r2SCAN gives the N dopant at the O site of amorphous Ga-Zn-O with cation ratio Ga:Zn = 1:1 (parent site O, CN = 3: Ga (1.80 Å), Zn (1.85 Å), Zn (1.96 Å)) (remark: a learned potential made the glass; not checked against measurements, and a related check on crystals missed; a single hole may be bound too weakly; one site in one model) a (0/+1) defect level below the bottom of the conduction band of 1.36 eV, a (-1/0) defect level below the bottom of the conduction band of 0.65 eV, a (0/+1) defect level above the top of the valence band of 0.49 eV and a (-1/0) defect level above the top of the valence band of 1.20 eV.
r2SCAN + a Boltzmann size-effect model gives PtCd (P4/mmm, #123) (J ∥ [010] on (100), single crystal, Fuchs-Sondheimer-type diffuse surfaces with p = 0) (remark: not checked against measurements; its bulk resistivity comes from a calculation that missed its lab check) an electrical resistivity at T = 295 K for a square cross-section interconnect line with 5 nm width of 36.6 micro-ohm cm, an electrical resistivity at T = 295 K for a square cross-section interconnect line with 10 nm width of 20.8 micro-ohm cm and an electrical resistivity at T = 295 K for a square cross-section interconnect line with 20 nm width of 12.6 micro-ohm cm.
r2SCAN+rVV10 predicts that the reaction O-H* + Si2H6 → O-SiH2(SiH3)* + H2 (first ligand exchange) on α-cristobalite SiO₂(101) surface with 4.9 single silanol groups/nm² (simulation cell of area 1.63 nm²) (remark: charges from the smooth valence density) has a QTAIM charge on the reacting O atom at the transition state of -1.55 e and a QTAIM charge on the reacting Si atom at the transition state of 2.07 e.
r2SCAN-D4//ωB97X-D3(BJ) predicts that the gas-phase dissociative electron attachment e⁻ + ZnMe(CH2tBu) → Zn(CH2tBu)⁻ + CH3 (remark: not checked against measurements) has a thermochemical threshold at 0 K of 2.12 eV.
r2SCAN + T-matrix and Boltzmann transport predicts that a Be atom occupying a Si lattice site in β-silicon carbide (defects of charge -2 at 1 × 10²⁰ cm⁻³, no scattering by free electrons or holes) (remark: this method missed its lab check on dopants that give free carriers; the change in the bonds probably reaches beyond the atoms calculated) has an average phonon-defect relaxation rate 1/τ at 2 THz, mass mismatch only of 0.029 ns⁻¹, an average phonon-defect relaxation rate 1/τ at 3 THz, mass mismatch only of 0.15 ns⁻¹, an average phonon-defect relaxation rate 1/τ at 4 THz, mass mismatch only of 0.48 ns⁻¹, an average phonon-defect relaxation rate 1/τ at 6 THz, mass mismatch only of 2.5 ns⁻¹, an average phonon-defect relaxation rate 1/τ at 8 THz, mass mismatch only of 9.3 ns⁻¹ and an average phonon-defect relaxation rate 1/τ at 12 THz, mass mismatch only of 67 ns⁻¹.
PBE0-D3(BJ)//ωB97X-D3(BJ) predicts that the gas-phase ion-pair formation e⁻ + MoMe(CO)2 → MoMe(CO)⁻ + CO⁺ + e⁻ (remark: not checked against measurements; a ground state's spin is unsure) has a thermochemical threshold at 0 K of 14.90 eV.
r2SCAN+rVV10 on rescaled rev-vdW-DF2 geometries gives a single Ni_Rh defect on a site 0.7 Å under the stepped (211) surface of Rh (remark: the same calculation in rev-vdW-DF2 missed its lab check on pure metals; the slab may have a lower magnetic state) a substitution energy relative to bulk Rh and ferromagnetic bulk Ni of 0.14 eV and an E_seg (vs. equivalent site 4.5 Å deep, negative when this site is preferred) of -0.15 eV.
RPBE//rev-vdW-DF2 gives the reaction N(CH3)3* → CH3N(CH2)CH3* + H* on Al-terminated θ-CuAl2(001) an activation energy from the adsorbed reactant of 1.57 eV and a saddle-point energy with respect to the gaseous reactant of 1.36 eV.
r2SCAN + T-matrix and Boltzmann transport gives interstitial Zn in cubic diamond (carbon) (q = +2, without phonon-carrier scattering) (remark: this method missed its lab check on dopants that give free carriers; may not be converged in the phonon mesh; rough, as it's largely extrapolated to long waves) a 300 K lattice thermal conductivity at a defect density of 1E21 cm-3 of 65.5 W m⁻¹ K⁻¹.
transition-state theory with Eckart tunneling on PBE0-D3(BJ)//ωB97X-D3(BJ) gives the gas-phase oxidative addition Ir(C2H4)Cp + CH3OH → IrH(C2H4)(CH3O)Cp (remark: the same calculation in ωB97M-V missed its lab check on rates; overstated, as the saddle lies below the reactants; may be far slower at low pressure) a log10(k∞/cm³ molecule⁻¹ s⁻¹) at 100 °C of -14.1, a log10(k∞/cm³ molecule⁻¹ s⁻¹) at 200 °C of -14.2, a log10(k∞/cm³ molecule⁻¹ s⁻¹) at 300 °C of -14.3 and a log10(k∞/cm³ molecule⁻¹ s⁻¹) at 400 °C of -14.3.
RPBE//rev-vdW-DF2 gives AlI3 adsorbed on Al/Ni-terminated NiAl(110) (remark: the same calculation in rev-vdW-DF2 missed its lab check) an adsorption energy E_ads (negative = bound) of -0.83 eV and a formation energy w.r.t. Al(s) + HI(g) + H₂(g) of -3.51 eV.
PBEsol (partly with r2SCAN force constants) + T-matrix and Boltzmann transport predicts that interstitial Zn in beta-silicon nitride (charge state +2, free-carrier scattering neglected, defect concentration 1 × 10²⁰ cm⁻³, directionally averaged) (remark: the same calculation in r2SCAN missed its lab check on dopants that give free carriers; the defect's scattering is probably a little low; this method makes the pure crystal's conductivity far too high; a defect's relative effect may be much too large; rough, as an atom is too loosely held to be harmonic) has a reduction in lattice thermal conductivity at 300 K of 35 %.